{"compound": "hydroxylated (101) surface of α-cristobalite SiO2, 4.9 OH nm⁻², all single silanols", "system": "reaction O-Hf(C5H5)2Me* + H2O → O-Hf(C5H5)2(OH)* + CH4 (co-reactant's ligand exchange; following O-H* + HfCp2Me2 → O-Hf(C5H5)2Me* + CH4; the grafted Hf is bonded to one O of the surface), slab model with a 1.63 nm² lateral cell", "method": "transition-state theory on RPBE//r2SCAN+rVV10", "remark": "r2SCAN+rVV10 missed its lab check on barriers; the saddle may be that of another motion", "log10 of the rate constant of crossing the barrier in s⁻¹ (from the adsorbed state, 300 °C)": 3.5, "log10 of the rate constant of crossing the barrier in s⁻¹ (from the adsorbed state, 400 °C)": 4.9}